Computed values

Crystal & Space group & System & Method & Formation energy [eV] \\
\hline
InGaAl2O6 & No. 146 & v_Ga^{0} center, 40-atom cell, chemical potentials of the pure elements & PBEsol & 8.97 \\